Relaxed structures from a DFT study of Ti on Al's site at the threading edge (a-type) dislocation in AlN (P63mc)

They can include metastable forms and reference structures, such as a clean host or a free molecule. Learned potentials proposed many of the starting structures, and made any amorphous part.

The defect in the dipole's cell (Al339N340Ti, net moment 1 μB), relaxed in r2SCAN:
680
Lattice="26.4386 0 -0.0002 1.6211 26.9622 -0.0001 0 0 9.9566" pbc="T T T"
Al 23.449 19.008 0.013
Al 20.359 21.893 0.015
N 8.981 9.061 1.821
N 22.188 16.219 1.841
N 18.893 0.233 1.899
N 22.186 0.162 1.902
N 25.5 0.281 1.896
N 2.378 0.428 1.895
N 15.61 0.353 1.899
N 12.294 0.544 1.9
N 5.7 0.591 1.898
N 8.996 0.652 1.9
N 20.567 2.83 1.895
N 23.808 2.842 1.894
N 0.647 2.947 1.895
N 17.313 2.915 1.896
N 3.962 3.107 1.897
N 14.027 3.066 1.899
N 7.324 3.304 1.901
N 10.677 3.283 1.901
N 19.005 5.522 1.893
N 22.189 5.487 1.891
N 25.38 5.531 1.892
N 15.798 5.641 1.898
N 2.17 5.658 1.897
N 12.524 5.846 1.905
N 5.465 5.873 1.905
N 8.984 6.246 1.932
N 20.658 8.189 1.883
N 23.725 8.19 1.883
N 17.613 8.285 1.884
N 26.778 8.288 1.883
N 3.335 8.478 1.879
N 14.624 8.467 1.881
N 11.751 8.74 1.858
N 6.205 8.764 1.856
N 22.191 10.883 1.874
N 25.176 10.95 1.875
N 19.209 10.953 1.876
N 1.681 11.141 1.877
N 16.27 11.142 1.879
N 4.585 11.387 1.871
N 13.367 11.377 1.873
N 7.484 11.627 1.857
N 10.477 11.621 1.858
N 20.715 13.603 1.865
N 23.666 13.598 1.865
N 17.807 13.817 1.876
N 26.579 13.805 1.874
N 3.051 14.042 1.876
N 14.898 14.044 1.877
N 5.982 14.246 1.871
N 11.973 14.245 1.872
N 8.979 14.315 1.869
N 25.051 16.449 1.866
N 19.332 16.472 1.869
N 1.511 16.701 1.877
N 16.433 16.718 1.878
N 4.46 16.89 1.877
N 13.489 16.897 1.878
N 7.465 16.988 1.876
N 10.489 16.99 1.877
N 20.904 19.124 1.856
N 23.471 19.092 1.861
N 26.305 19.341 1.873
N 18.071 19.373 1.876
N 2.841 19.517 1.879
N 15.1 19.541 1.882
N 5.893 19.632 1.881
N 12.057 19.645 1.883
N 8.977 19.677 1.882
N 24 21.756 1.865
N 20.377 21.857 1.907
N 27.345 22.044 1.897
N 17.021 22.089 1.899
N 4.166 22.209 1.891
N 13.777 22.247 1.893
N 7.38 22.305 1.89
N 10.576 22.319 1.891
N 22.025 24.53 1.881
N 18.806 24.597 1.902
N 25.628 24.577 1.864
N 2.433 24.722 1.894
N 15.503 24.794 1.898
N 5.717 24.877 1.894
N 12.23 24.931 1.896
N 8.979 24.958 1.895
Ti 23.809 23.667 2.336
Al 22.173 20.622 2.377
Al 18.921 2.03 2.476
Al 22.189 1.979 2.473
Al 25.467 2.072 2.475
Al 2.334 2.221 2.475
Al 15.644 2.157 2.475
Al 5.67 2.396 2.475
Al 12.322 2.353 2.476
Al 8.997 2.469 2.475
Al 20.589 4.63 2.477
Al 23.792 4.641 2.476
Al 0.582 4.738 2.478
Al 17.376 4.71 2.478
Al 3.856 4.896 2.48
Al 14.125 4.861 2.48
Al 7.223 5.1 2.497
Al 10.784 5.076 2.502
Al 19.104 7.318 2.48
Al 22.191 7.282 2.479
Al 25.283 7.326 2.48
Al 1.91 7.448 2.482
Al 16.048 7.434 2.483
Al 4.903 7.637 2.484
Al 13.06 7.617 2.484
Al 7.718 7.941 2.493
Al 10.229 7.92 2.49
Al 20.681 9.978 2.478
Al 23.702 9.979 2.478
Al 17.684 10.079 2.48
Al 26.704 10.082 2.479
Al 3.216 10.276 2.478
Al 14.738 10.268 2.478
Al 6.114 10.538 2.474
Al 11.84 10.52 2.474
Al 8.979 10.761 2.472
Al 19.208 12.735 2.477
Al 22.19 12.658 2.475
Al 25.175 12.731 2.476
Al 1.665 12.937 2.476
Al 16.284 12.941 2.476
Al 4.577 13.174 2.475
Al 13.375 13.168 2.475
Al 7.496 13.378 2.477
Al 10.46 13.374 2.477
Al 20.699 15.364 2.474
Al 23.675 15.358 2.473
Al 17.811 15.61 2.475
Al 26.573 15.594 2.474
Al 3.041 15.834 2.476
Al 14.907 15.84 2.477
Al 5.987 16.021 2.477
Al 11.966 16.021 2.478
Al 8.977 16.086 2.477
Al 22.181 17.942 2.457
Al 24.961 18.23 2.468
Al 19.415 18.259 2.469
Al 1.408 18.493 2.475
Al 16.532 18.514 2.477
Al 4.398 18.674 2.475
Al 13.549 18.684 2.477
Al 7.446 18.769 2.475
Al 10.508 18.772 2.476
Al 18.612 21.112 2.453
Al 25.757 21.071 2.457
Al 2.59 21.29 2.466
Al 15.346 21.317 2.469
Al 5.799 21.414 2.471
Al 12.153 21.429 2.472
Al 8.98 21.462 2.473
Al 20.425 23.663 2.47
Al 27.261 23.835 2.473
Al 17.111 23.881 2.472
Al 4.106 23.996 2.471
Al 13.835 24.038 2.473
Al 7.363 24.095 2.472
Al 10.597 24.111 2.473
Al 22.131 26.322 2.476
Al 18.852 26.409 2.472
Al 25.5 26.355 2.47
Al 2.371 26.514 2.471
Al 15.538 26.597 2.473
Al 5.689 26.672 2.472
Al 12.246 26.734 2.473
Al 8.978 26.759 2.473
N 7.688 7.847 4.344
N 10.262 7.832 4.344
N 8.978 10.731 4.33
N 20.689 15.338 4.349
N 23.685 15.332 4.348
N 22.184 17.895 4.314
N 19.415 18.226 4.349
N 24.965 18.196 4.346
N 18.926 2.04 4.388
N 22.189 2.003 4.383
N 25.464 2.091 4.385
N 2.334 2.248 4.385
N 15.643 2.178 4.388
N 5.674 2.423 4.39
N 12.317 2.378 4.392
N 8.996 2.492 4.391
N 20.59 4.642 4.38
N 17.381 4.72 4.383
N 23.792 4.655 4.38
N 0.577 4.753 4.381
N 3.85 4.916 4.386
N 14.13 4.878 4.388
N 7.235 5.13 4.394
N 10.765 5.109 4.394
N 19.109 7.316 4.372
N 22.191 7.282 4.372
N 25.278 7.326 4.371
N 1.895 7.44 4.37
N 16.063 7.422 4.371
N 4.87 7.611 4.363
N 13.091 7.59 4.365
N 20.678 9.969 4.366
N 23.704 9.97 4.366
N 17.678 10.063 4.367
N 26.71 10.067 4.366
N 14.733 10.245 4.367
N 3.221 10.255 4.366
N 6.118 10.508 4.354
N 11.836 10.49 4.356
N 22.189 12.644 4.359
N 19.194 12.715 4.362
N 25.187 12.712 4.361
N 1.68 12.916 4.365
N 16.27 12.918 4.366
N 13.361 13.145 4.364
N 4.59 13.153 4.363
N 7.503 13.358 4.353
N 10.452 13.354 4.354
N 17.8 15.586 4.363
N 26.584 15.572 4.361
N 3.05 15.817 4.366
N 14.897 15.82 4.368
N 5.993 16.008 4.364
N 11.958 16.006 4.364
N 8.977 16.075 4.363
N 1.398 18.482 4.368
N 16.54 18.497 4.371
N 4.394 18.669 4.371
N 13.552 18.676 4.373
N 7.445 18.768 4.371
N 10.509 18.769 4.371
N 22.185 20.71 4.415
N 18.627 21.12 4.395
N 25.714 21.092 4.401
N 2.573 21.303 4.385
N 15.357 21.325 4.387
N 5.793 21.426 4.38
N 12.158 21.438 4.381
N 8.98 21.472 4.379
N 20.464 23.687 4.398
N 23.829 23.667 4.438
N 17.119 23.903 4.39
N 27.221 23.859 4.393
N 4.098 24.02 4.385
N 7.363 24.115 4.383
N 10.597 24.129 4.383
N 13.837 24.057 4.386
N 22.156 26.318 4.394
N 18.855 26.428 4.39
N 25.476 26.375 4.387
N 2.368 26.542 4.384
N 15.535 26.622 4.389
N 5.691 26.7 4.386
N 8.98 26.783 4.386
N 12.244 26.756 4.388
Al 5.449 5.88 4.939
Al 12.536 5.852 4.941
Al 8.979 6.303 4.862
Al 8.98 9.002 4.942
Al 18.905 0.237 4.965
Al 22.188 0.2 4.958
Al 25.491 0.293 4.96
Al 15.61 0.376 4.963
Al 2.376 0.455 4.962
Al 5.7 0.615 4.961
Al 12.291 0.567 4.961
Al 8.995 0.672 4.96
Al 17.317 2.93 4.963
Al 20.568 2.85 4.962
Al 23.81 2.864 4.961
Al 0.644 2.967 4.961
Al 3.959 3.132 4.959
Al 14.028 3.088 4.96
Al 7.323 3.329 4.953
Al 10.675 3.309 4.953
Al 19.01 5.532 4.962
Al 22.189 5.497 4.962
Al 25.377 5.543 4.96
Al 15.809 5.647 4.958
Al 2.158 5.668 4.956
Al 20.659 8.187 4.965
Al 23.724 8.188 4.965
Al 17.615 8.277 4.966
Al 26.775 8.282 4.965
Al 14.63 8.45 4.965
Al 3.328 8.463 4.965
Al 6.21 8.727 4.956
Al 11.747 8.704 4.956
Al 19.202 10.939 4.967
Al 22.191 10.872 4.967
Al 25.183 10.937 4.967
Al 1.691 11.123 4.965
Al 16.26 11.122 4.966
Al 4.597 11.364 4.963
Al 13.356 11.353 4.964
Al 7.494 11.598 4.961
Al 10.465 11.592 4.961
Al 20.708 13.585 4.967
Al 23.673 13.58 4.967
Al 17.793 13.794 4.965
Al 26.592 13.784 4.965
Al 3.065 14.021 4.965
Al 14.883 14.022 4.965
Al 5.995 14.227 4.965
Al 11.959 14.224 4.965
Al 8.978 14.299 4.964
Al 22.189 16.195 4.964
Al 19.328 16.443 4.964
Al 25.055 16.422 4.964
Al 1.515 16.683 4.967
Al 16.428 16.696 4.968
Al 4.465 16.876 4.968
Al 13.483 16.881 4.969
Al 7.467 16.979 4.967
Al 10.487 16.98 4.967
Al 20.938 19.04 4.983
Al 23.45 19.018 4.979
Al 18.102 19.348 4.975
Al 26.269 19.323 4.974
Al 2.825 19.512 4.971
Al 15.114 19.53 4.972
Al 5.888 19.632 4.969
Al 12.061 19.642 4.969
Al 8.977 19.677 4.968
Al 20.36 21.893 4.992
Al 23.941 21.869 4.997
Al 17.027 22.107 4.97
Al 27.326 22.068 4.968
Al 4.157 22.226 4.966
Al 7.378 22.319 4.965
Al 10.577 22.331 4.965
Al 13.781 22.259 4.967
Al 22.156 24.497 4.977
Al 18.822 24.62 4.969
Al 25.495 24.566 4.963
Al 2.41 24.748 4.965
Al 15.504 24.816 4.965
Al 5.713 24.9 4.964
Al 12.229 24.949 4.964
Al 8.979 24.977 4.963
N 11.751 8.739 6.836
N 6.205 8.764 6.834
N 8.981 9.061 6.8
N 4.585 11.387 6.85
N 7.483 11.627 6.836
N 10.477 11.621 6.836
N 20.716 13.606 6.844
N 23.666 13.6 6.843
N 5.982 14.246 6.849
N 11.973 14.245 6.85
N 8.979 14.315 6.847
N 22.19 16.227 6.821
N 19.332 16.473 6.847
N 25.05 16.452 6.845
N 20.906 19.13 6.836
N 23.479 19.113 6.831
N 18.909 0.212 6.878
N 22.186 0.178 6.873
N 15.616 0.349 6.878
N 25.487 0.265 6.873
N 2.373 0.424 6.874
N 12.295 0.543 6.878
N 5.699 0.59 6.876
N 8.997 0.651 6.879
N 20.567 2.832 6.873
N 23.808 2.844 6.873
N 0.644 2.942 6.874
N 17.318 2.909 6.875
N 3.961 3.106 6.876
N 14.029 3.064 6.877
N 7.324 3.304 6.879
N 10.678 3.282 6.88
N 19.005 5.522 6.871
N 22.189 5.487 6.869
N 25.38 5.531 6.87
N 15.799 5.638 6.876
N 2.169 5.656 6.875
N 12.525 5.846 6.884
N 5.465 5.872 6.884
N 8.984 6.246 6.91
N 20.658 8.189 6.861
N 23.725 8.19 6.861
N 17.613 8.285 6.862
N 26.778 8.288 6.861
N 3.335 8.478 6.858
N 14.624 8.466 6.859
N 22.191 10.883 6.852
N 19.209 10.953 6.854
N 25.176 10.95 6.853
N 1.681 11.142 6.856
N 16.27 11.142 6.857
N 13.368 11.377 6.851
N 17.807 13.817 6.854
N 26.578 13.806 6.852
N 3.05 14.042 6.854
N 14.898 14.045 6.855
N 1.51 16.703 6.855
N 16.434 16.718 6.857
N 4.459 16.891 6.855
N 13.489 16.898 6.856
N 7.464 16.988 6.854
N 10.489 16.991 6.855
N 26.302 19.347 6.852
N 18.073 19.374 6.855
N 2.839 19.52 6.858
N 15.101 19.541 6.86
N 5.892 19.633 6.86
N 12.057 19.645 6.861
N 8.977 19.677 6.861
N 23.936 21.833 6.906
N 20.388 21.854 6.882
N 27.332 22.046 6.871
N 17.026 22.089 6.877
N 4.16 22.209 6.869
N 13.779 22.247 6.872
N 7.378 22.305 6.868
N 10.576 22.319 6.869
N 22.158 24.474 6.899
N 25.5 24.54 6.891
N 18.831 24.593 6.882
N 2.41 24.72 6.872
N 15.509 24.793 6.877
N 5.712 24.876 6.872
N 12.231 24.93 6.875
N 8.978 24.958 6.873
Al 22.189 17.957 7.431
Al 24.959 18.235 7.445
Al 19.418 18.26 7.447
Al 22.188 20.654 7.356
Al 18.618 21.114 7.43
Al 25.737 21.082 7.423
Al 2.582 21.293 7.444
Al 15.348 21.318 7.447
Al 5.796 21.416 7.449
Al 20.471 23.655 7.439
Al 27.225 23.831 7.44
Al 17.122 23.88 7.448
Al 4.096 23.996 7.448
Al 22.162 26.301 7.447
Al 25.473 26.353 7.445
Al 18.928 2.019 7.452
Al 22.188 1.984 7.453
Al 25.463 2.065 7.451
Al 2.332 2.218 7.453
Al 15.647 2.154 7.454
Al 5.67 2.395 7.453
Al 12.323 2.352 7.454
Al 8.997 2.468 7.454
Al 20.589 4.63 7.455
Al 23.793 4.641 7.455
Al 0.581 4.736 7.455
Al 17.378 4.707 7.456
Al 3.855 4.895 7.458
Al 14.126 4.86 7.458
Al 7.223 5.1 7.475
Al 10.785 5.075 7.48
Al 19.104 7.318 7.458
Al 22.191 7.282 7.457
Al 25.283 7.326 7.458
Al 1.91 7.447 7.461
Al 16.049 7.433 7.461
Al 4.902 7.637 7.462
Al 13.06 7.617 7.463
Al 7.718 7.941 7.471
Al 10.229 7.92 7.468
Al 20.681 9.979 7.457
Al 23.702 9.979 7.457
Al 17.684 10.08 7.458
Al 26.704 10.082 7.457
Al 3.216 10.276 7.456
Al 14.739 10.267 7.456
Al 6.114 10.538 7.452
Al 11.84 10.52 7.452
Al 8.979 10.761 7.45
Al 19.208 12.736 7.455
Al 22.19 12.659 7.453
Al 25.174 12.732 7.455
Al 1.665 12.938 7.454
Al 16.285 12.941 7.455
Al 4.577 13.175 7.453
Al 13.375 13.168 7.454
Al 7.496 13.378 7.455
Al 10.46 13.374 7.455
Al 20.702 15.368 7.452
Al 23.675 15.361 7.452
Al 17.812 15.61 7.453
Al 26.572 15.596 7.452
Al 3.04 15.836 7.454
Al 14.907 15.84 7.455
Al 5.986 16.021 7.455
Al 11.966 16.021 7.456
Al 8.977 16.086 7.456
Al 1.406 18.497 7.453
Al 16.534 18.514 7.455
Al 4.396 18.676 7.453
Al 13.55 18.684 7.455
Al 7.445 18.77 7.453
Al 10.508 18.772 7.454
Al 12.154 21.429 7.451
Al 8.979 21.462 7.451
Al 23.843 23.641 7.453
Al 13.838 24.038 7.451
Al 7.361 24.095 7.45
Al 10.597 24.111 7.451
Al 18.861 26.404 7.451
Al 2.364 26.511 7.45
Al 15.541 26.595 7.452
Al 5.687 26.671 7.45
Al 12.246 26.733 7.452
Al 8.978 26.759 7.451
N 25.278 7.326 9.35
N 1.895 7.44 9.348
N 16.063 7.423 9.349
N 4.87 7.611 9.342
N 13.091 7.59 9.343
N 7.688 7.847 9.322
N 10.262 7.832 9.322
N 20.678 9.969 9.345
N 23.704 9.97 9.344
N 17.678 10.063 9.345
N 26.71 10.067 9.344
N 14.733 10.246 9.345
N 3.221 10.256 9.344
N 6.118 10.508 9.333
N 11.836 10.49 9.334
N 8.978 10.731 9.308
N 22.189 12.644 9.337
N 19.194 12.715 9.34
N 25.187 12.712 9.339
N 1.68 12.916 9.343
N 16.27 12.918 9.345
N 13.361 13.145 9.342
N 4.59 13.153 9.341
N 7.503 13.358 9.331
N 10.452 13.354 9.332
N 20.689 15.338 9.327
N 23.686 15.331 9.326
N 17.8 15.586 9.341
N 26.584 15.572 9.339
N 3.05 15.816 9.344
N 14.897 15.82 9.346
N 5.994 16.007 9.342
N 11.958 16.006 9.343
N 8.977 16.075 9.341
N 22.186 17.895 9.29
N 19.415 18.226 9.327
N 24.965 18.198 9.325
N 1.4 18.481 9.346
N 16.54 18.497 9.349
N 4.395 18.669 9.349
N 7.445 18.767 9.349
N 10.509 18.769 9.35
N 27.236 23.855 9.349
N 18.926 2.042 9.363
N 22.188 2.003 9.365
N 25.466 2.093 9.36
N 2.334 2.248 9.363
N 15.643 2.178 9.366
N 5.674 2.423 9.368
N 12.317 2.378 9.37
N 8.996 2.492 9.37
N 20.59 4.643 9.359
N 17.381 4.721 9.36
N 23.792 4.656 9.358
N 0.578 4.754 9.359
N 3.85 4.917 9.364
N 14.129 4.878 9.366
N 7.235 5.13 9.372
N 10.765 5.109 9.372
N 19.109 7.316 9.35
N 22.191 7.283 9.35
N 13.552 18.676 9.351
N 22.179 20.709 9.399
N 18.627 21.12 9.373
N 25.73 21.09 9.359
N 2.575 21.302 9.362
N 15.357 21.325 9.365
N 5.794 21.426 9.358
N 12.158 21.438 9.359
N 8.98 21.472 9.357
N 20.459 23.681 9.361
N 23.839 23.666 9.42
N 17.118 23.902 9.365
N 4.1 24.02 9.36
N 7.363 24.115 9.361
N 10.597 24.129 9.361
N 13.837 24.057 9.363
N 22.157 26.326 9.364
N 18.856 26.428 9.369
N 25.477 26.386 9.358
N 2.368 26.543 9.363
N 15.535 26.622 9.367
N 5.691 26.7 9.364
N 8.98 26.783 9.365
N 12.244 26.756 9.366
Al 8.979 6.303 9.84
Al 18.904 0.242 9.942
Al 22.189 0.198 9.941
Al 25.493 0.299 9.94
Al 15.609 0.376 9.941
Al 2.377 0.456 9.94
Al 5.701 0.615 9.939
Al 12.291 0.567 9.939
Al 8.995 0.672 9.938
Al 17.317 2.931 9.94
Al 20.567 2.851 9.941
Al 23.81 2.865 9.939
Al 0.645 2.969 9.939
Al 3.96 3.132 9.937
Al 14.027 3.088 9.938
Al 7.323 3.329 9.931
Al 10.675 3.309 9.931
Al 19.01 5.532 9.94
Al 22.189 5.497 9.94
Al 25.377 5.543 9.938
Al 15.809 5.648 9.936
Al 2.158 5.669 9.934
Al 5.45 5.88 9.917
Al 12.536 5.852 9.919
Al 20.659 8.187 9.943
Al 23.724 8.188 9.943
Al 17.615 8.277 9.944
Al 26.775 8.282 9.943
Al 14.63 8.45 9.944
Al 3.328 8.463 9.943
Al 6.21 8.727 9.934
Al 11.747 8.704 9.934
Al 8.98 9.002 9.92
Al 19.202 10.939 9.945
Al 22.191 10.872 9.945
Al 25.183 10.937 9.945
Al 1.691 11.123 9.943
Al 16.26 11.122 9.944
Al 4.597 11.364 9.941
Al 13.356 11.353 9.942
Al 7.494 11.598 9.94
Al 10.465 11.592 9.94
Al 20.708 13.585 9.945
Al 23.673 13.58 9.945
Al 17.793 13.794 9.943
Al 26.592 13.784 9.943
Al 3.065 14.021 9.943
Al 14.883 14.022 9.944
Al 5.995 14.227 9.943
Al 11.959 14.224 9.944
Al 8.978 14.299 9.942
Al 22.189 16.195 9.94
Al 19.328 16.443 9.942
Al 25.055 16.421 9.942
Al 1.516 16.683 9.945
Al 16.428 16.696 9.946
Al 4.466 16.875 9.946
Al 13.483 16.881 9.947
Al 7.467 16.979 9.945
Al 10.487 16.98 9.945
Al 26.272 19.324 9.949
Al 2.826 19.511 9.948
Al 15.114 19.53 9.95
Al 5.888 19.632 9.947
Al 12.061 19.642 9.947
Al 8.977 19.677 9.946
Al 23.966 21.835 9.929
Al 17.026 22.107 9.947
Al 27.332 22.069 9.944
Al 4.159 22.226 9.943
Al 7.378 22.319 9.943
Al 10.577 22.331 9.944
Al 13.781 22.259 9.945
Al 22.121 24.513 9.927
Al 18.818 24.619 9.943
Al 25.544 24.585 9.931
Al 2.416 24.747 9.94
Al 15.504 24.816 9.942
Al 5.715 24.9 9.941
Al 12.229 24.949 9.942
Al 8.979 24.977 9.941
Al 20.939 19.043 9.954
Al 18.102 19.348 9.952
